First-principles data

[HSE06 hybrid DFT] ordered Mg0.75Zn0.25S (space group P-43m): computed band gap = 4.10 eV
[r2SCAN meta-GGA] CoNiPt (space group P2_1/m): orbital-resolved DOS at EF for Co 3d (eV⁻¹ per Co atom) = 1.12, orbital-resolved DOS at EF for Ni 3d (eV⁻¹ per Ni atom) = 0.98, orbital-resolved DOS at EF for Pt 5d (eV⁻¹ per Pt atom) = 0.47
[r2SCAN meta-GGA] Ca4PdGe (space group C2/c): enthalpy of formation = -0.56 eV per atom
[r2SCAN meta-GGA] VMoRhPt (space group Pmmm): average volume per atom = 14.2 Å³/atom
[r2SCAN meta-GGA] Er6Zn23 (space group Fm-3m): CIELAB lightness L* = 82, redness (a*) = 0.00, CIELAB b* (+ yellow, − blue) = 1, C* (CIELAB color) = 1
[r2SCAN meta-GGA] PtInGa (space group P-62m): orbital-resolved DOS at EF for Pt 5d (eV⁻¹ per Pt atom) = 0.26, orbital-resolved DOS at EF for In 5s (eV⁻¹ per In atom) = 0.12, orbital-resolved DOS at EF for In 5p (eV⁻¹ per In atom) = 0.23, orbital-resolved DOS at EF for Ga 4s (eV⁻¹ per Ga atom) = 0.15, orbital-resolved DOS at EF for Ga 4p (eV⁻¹ per Ga atom) = 0.33
[r2SCAN meta-GGA] Ca2NiRhSn4 (space group Amm2): interband ε2 at 3 eV = 14, interband ε2 at 5 eV = 8.0
[r²SCAN+U shifted to the HSE06 gap] Bi5Fe2O12 (space group C2/m): computed blueshift of the absorption onset from the bandgap = 0.08 eV, photon energy at which the direct absorption coefficient reaches 10 μm⁻¹ = 0.81 eV, coefficient of direct absorption for 589 nm light = 9.4 per μm, η_max of an ideal 0.5 μm thick solar cell (direct transitions only) = 19.4 %
[r2SCAN meta-GGA] K2SiTe3O12 (space group R-3m): 3p orbital population per K atom (occupied states) = 6.0, occupied K 3p band center relative to the valence band maximum = -11.51 eV, 3p orbital population per Si atom (occupied states) = 0.9, occupied Si 3p band center relative to the valence band maximum = -5.72 eV, 5s orbital population per Te atom (occupied states) = 0.7, occupied Te 5s band center relative to the valence band maximum = -10.35 eV
[r2SCAN meta-GGA] ThMgPd2Ge2 (space group P-3m1): DOS(EF) = 0.50 per eV per atom
[r2SCAN meta-GGA] ScNi2P2 (space group I4/mmm): orbital-resolved DOS at EF for Sc 3d (eV⁻¹ per Sc atom) = 0.39, orbital-resolved DOS at EF for Ni 3d (eV⁻¹ per Ni atom) = 0.30, orbital-resolved DOS at EF for P 3p (eV⁻¹ per P atom) = 0.14
[HSE06 hybrid DFT] BaBe2Si2O7 (space group Pnma): computed band gap = 7.60 eV
[r2SCAN meta-GGA] Sr2Ag16In (space group R3m): product of resistivity and electron mean free path along the least favourable axis = 17.3 ×10⁻¹⁶ Ω m²
[r2SCAN meta-GGA] Ni2Pt3Cu (space group P4/mmm): bare Drude plasma energy = 6.45 eV, smallest principal Drude plasma energy ħω_p = 5.83 eV, localized surface plasmon resonance quality factor −ε1/ε2 at 633 nm = 0.70, solar absorptance of an opaque sample = 28 %, visible transmittance T_vis at a film thickness of 10 nm = 21 %, width of the hyperbolic region = 0.00 eV
[r²SCAN+rVV10] CsAgI2 (space group I4/mcm): enthalpy of formation = -1.04 eV per atom
[r2SCAN meta-GGA] wöhlerite (Na2Ca4ZrNbSi4O17F): E_hull = 0.0 meV atom⁻¹, cohesive energy = 6.25 eV per atom, volumetric mass density = 3.44 g/cm3
[r²SCAN+rVV10] ordered Ba3AuI1.5Br0.5 (space group C2/m): enthalpy of formation = -1.38 eV per atom
[r2SCAN meta-GGA] Mn3Pd4Ge (space group I4/mmm): product of resistivity and electron mean free path along the least favourable axis = 27.4 ×10⁻¹⁶ Ω m², current spin polarization = 31 %
[r²SCAN+U] Cr4O3F9 (space group P1): single-crystal elastic constant C11 = 111 GPa, single-crystal elastic constant C12 = 13.4 GPa, single-crystal elastic constant C13 = 9.1 GPa, single-crystal elastic constant C22 = 162 GPa, single-crystal elastic constant C23 = 51.0 GPa, single-crystal elastic constant C33 = 91.8 GPa
[r²SCAN+rVV10] CsUSe2 (space group P6_3/mmc): magnetic moment at the U site = 2.66 Bohr magnetons, magnetic moment at the Se site = -0.04 Bohr magnetons
[r²SCAN+rVV10] CsLi2ScI6 (space group R-3): frequency of the uppermost I NQR line = 76.4 MHz
[r2SCAN meta-GGA] CaIrInSn (space group Cmc21): DOS(EF) = 0.41 per eV per atom
[r2SCAN meta-GGA] PdPtAgB (space group R3m): boron electric field gradient (Vzz) = 0.38 ×10²¹ V/m², quadrupole asymmetry parameter for boron = 0.00, absolute value of eQV_zz/h at the boron nucleus = 0.376 MHz, frequency of the uppermost B NQR line = 0.188 MHz
[r²SCAN+rVV10] La8Sb3Te4Se (space group R-3m), 121Sb Mössbauer spectrum: Sb isomer shift relative to InSb = 1.21 mm/s, eQV_zz(Sb) = 0.55 mm/s, antimony electric field gradient (Vzz) = -1.25 ×10²¹ V/m², quadrupole asymmetry parameter for antimony = 0.81
[r2SCAN meta-GGA] Sr2PtIrO6 (space group C2/m): band gap pressure coefficient = -6.4 meV/GPa, computed derivative of the band gap with respect to ln V = 0.80 eV, computed slope of the minimum direct gap vs. ln(V/V0) = 0.98 eV, logarithmic volume derivative of the magnetic moment = 0.31, bulk modulus (K) = 126 GPa
[r2SCAN meta-GGA] RhPtZn2 (space group Fm-3m): enthalpy of formation = -0.58 eV per atom
[r2SCAN meta-GGA] UPdGe (space group Pnma): maximum integrated spin magnetization within an atomic sphere = 2.38 Bohr magnetons, stabilization energy of the best altermagnetic state over the best competing magnetic state = -120 meV per magnetic atom
[r2SCAN meta-GGA] ScPd5Ga (space group P4/mmm): orbital-resolved DOS at EF for Sc 3d (eV⁻¹ per Sc atom) = 0.54, orbital-resolved DOS at EF for Pd 4d (eV⁻¹ per Pd atom) = 0.17, orbital-resolved DOS at EF for Ga 4s (eV⁻¹ per Ga atom) = 0.077, orbital-resolved DOS at EF for Ga 4p (eV⁻¹ per Ga atom) = 0.43
[r2SCAN meta-GGA] Li3CePa2Se6 (space group C2/m): distance between the nearest lithium and selenium atoms = 2.78 Å, distance between the nearest protactinium and selenium atoms = 2.91 Å, distance between the nearest cerium and selenium atoms = 2.99 Å
[r2SCAN meta-GGA] Ca(AsF6)F (space group P-1): bulk modulus K = 43 GPa
[r²SCAN+rVV10] Y6CuBi2 (space group P-62m) (remark: metallic, and in good metals electrons carry most of the heat): Pugh's ratio B/G = 1.72, longitudinal sound velocity vL = 4.01 km/s, transverse elastic wave velocity vt = 2.30 km/s, average elastic wave velocity vm = 2.55 km/s, characteristic Debye temperature Θ = 250 K, minimum phonon thermal conductivity = 0.52 W m-1 K-1
[r2SCAN meta-GGA] Ca5Ni2As (space group I4/mcm): mean interband ε″ (800–2500 nm) = 22